DFT results

Formula  Space group  Theory  net magnetic moment μ [μB/atom]
Fe1 O3 Pb1  No. 107  r²SCAN  0.00
Ca1 Tl3  No. 139  r²SCAN  0.00
Co1 F6 K1 Rb2  No. 225  r²SCAN  0.00
Li4MgS3  R-3m  r²SCAN  0.00
Pb4Bi2Se  R-3m  vdW-DF-cx  0.00
K3 Pb2 Tl3  No. 166  r²SCAN+rVV10  0.00
Ag1 Al1 O2  No. 122  r²SCAN  0.00
Al2 O7 Rb2 Sb2  No. 164  r²SCAN  0.00
K2 Se6 Sn2 Zn1  No. 130  r²SCAN+rVV10  0.00
Ba2 Br3 Cd1 I3  No. 157  r²SCAN+rVV10  0.00
1T-Ta2CS2  P-3m1  r²SCAN+D3  0.00
In1 Pb2 Te1  No. 166  GGA-PBE  0.00